Hf5SnN6 [C2/m] by PBE -> D(E) averaged from about 0.4 eV below to about 0.4 eV above E_F 0.282 states/eV per atom
CaGa₂Si₂ [#99] by LDA (remark: doubtful: the k-mesh, or the interpolation on it, may be too coarse) -> D(E) averaged from about 0.2 eV below to about 0.2 eV above E_F 0.136 states/eV per atom
Mo₃Te₈W [#187] by MS2 (remark: doubtful: it includes the strain energy of another functional's geometry) -> heat of formation -0.23 eV atom⁻¹
Al₄AsP₃ [#8], uniaxially strained by -1.2% along [010] by r²SCAN -> unit-cell edge length a 12.96 Å, b 3.858 Å, c lattice constant 6.789 Å, D_calc 2.736 g/cm^3, ⟨d_NN⟩ 2.374 Å, shortest As–neighbor distance in the first coordination shell 2.420 Å
tetragonal BaO₃Ti by PW91 -> computed lowest direct bandgap 2.266 eV [expt.: smallest direct gap = 3.13 eV (tetragonal, single crystal, 298 K, from k^2 extrapolation, optical absorption edge)]
tetragonal BaO₂ [#139], uniaxially strained by +2% along [100] by PBEsol -> strain energy per atom 1.803 meV per atom, uniaxial normal stress (compression negative) 1.964 GPa
PtS₄Se₂Sn₂ [#156], at 1 gigapascals by PBE+D3(BJ) -> mean atomic volume 21.0 Å³/atom
CoFe₂Ni₅ [#47], biaxially strained by -1.6% in the (100) plane by MEAM (force field) -> strain energy per atom 5.216 meV per atom, average of the two in-plane principal stresses (tension taken as positive) -4.732 GPa
Al₂O₆ScY [#121] by SevenNet-l3i5+D3(BJ) (machine-learned potential) -> heat of formation -3.28 eV atom⁻¹
Mo₃S₇SeV [#8], at 6 gigapascals by GFN1-xTB (tight binding) -> D(E) averaged from about 0.4 eV below to about 0.4 eV above E_F 0.393 states/eV per atom
HfSe₄Zr [#164], biaxially strained by +0.75% in the (0001) plane by PET-OMat-S+D3(BJ) (machine-learned potential) -> softest optical mode frequency at q = 0 (negative if unstable) 29.02 cm-1
cotunnite F₂Sr, +1.2% [001]/[010] shear strain by PBE0@PBE -> computed bandgap energy 9.89 eV